{"formula": "dissociation of adsorbed cyclo[CH2CH2CH2CH2CHCH] into cyclo[CH2CH2CH2CHCHCH]* and H* on Mo(111)", "xc": "harmonic transition-state theory on RPBE//rev-vdW-DF2", "log10 of the forward rate constant in s⁻¹ (200 °C)": 11.8, "log10 of the forward rate constant in s⁻¹ (300 °C)": 12.0, "log10 of the forward rate constant in s⁻¹ (400 °C)": 12.2, "log10 of the backward rate constant in s⁻¹ (300 °C, per site at unit coverages)": 7.5, "log10 of the reaction probability per collision from the gas (300 °C)": -4.8}
{"formula": "reaction of adsorbed cyclo[CCH(O)CH2CH2CCHCH2CH] with adsorbed O to adsorbed cyclo[CCH(O)CH2CH2CCHCHCH] and OH on Rh(111)", "xc": "harmonic transition-state theory on r²SCAN+rVV10//rev-vdW-DF2", "remark": "the same calculation in rev-vdW-DF2 missed its lab check on barriers; the slab's lower magnetic state isn't used", "log10 of the forward rate constant in s⁻¹ (200 °C, per site at unit coverages)": -0.3, "log10 of the forward rate constant in s⁻¹ (300 °C, per site at unit coverages)": 2.1, "log10 of the forward rate constant in s⁻¹ (400 °C, per site at unit coverages)": 3.8, "log10 of the backward rate constant in s⁻¹ (300 °C, per site at unit coverages)": -2.9}
{"formula": "HCHO* → CH2* + O* on Ru(10-15)", "xc": "harmonic transition-state theory on r²SCAN+rVV10//rev-vdW-DF2", "remark": "the same calculation in rev-vdW-DF2 missed its lab check on barriers", "log10 of the forward rate constant in s⁻¹ (200 °C)": 4.9, "log10 of the forward rate constant in s⁻¹ (300 °C)": 6.3, "log10 of the forward rate constant in s⁻¹ (400 °C)": 7.2, "log10 of the backward rate constant in s⁻¹ (300 °C, per site at unit coverages)": -3.6, "log10 of the reaction probability per collision from the gas (300 °C)": 0.0}
{"formula": "the reaction CpH* → (Cp)* + H* on Ni/Si-terminated NiSi(111)", "xc": "harmonic transition-state theory on RPBE//rev-vdW-DF2", "log10 of the forward rate constant in s⁻¹ (200 °C)": 5.6, "log10 of the forward rate constant in s⁻¹ (300 °C)": 6.9, "log10 of the forward rate constant in s⁻¹ (400 °C)": 7.9, "log10 of the backward rate constant in s⁻¹ (300 °C, per site at unit coverages)": 2.9, "log10 of the reaction probability per collision from the gas (300 °C)": -5.7}